{"formula": "zinc-blende InN", "xc": "the study of doping limits (r2SCAN, against HSE06's band edges)", "n-type Fermi-level pinning position below the conduction band edge [eV]": -2.44, "p-type Fermi-level pinning energy above the valence-band maximum [eV]": 0.10, "lower of the n-type and p-type doping limits [eV]": -2.44}
{"formula": "Au1 Cu1 S1 Se2 Si1 Te1 Zn1", "sg": "P2_1", "xc": "DFT (r2SCAN)", "magnetization M [Bohr magnetons per atom]": 0.00}
{"formula": "AgMg2AlSe4", "sg": "I-42m", "xc": "an optimally tuned hybrid (PBE-based, with a spin-orbit correction)", "calculated difference between the minimum direct gap and the fundamental gap with the optimally tuned hybrid functional [eV]": 0.00}
{"formula": "In1 Y4 Zn3", "sg": "R-3m", "case": "(11-20) surface plane", "xc": "DFT (r2SCAN)", "non-dissociative NH3 adsorption energy with the r2SCAN functional [eV]": -1.07}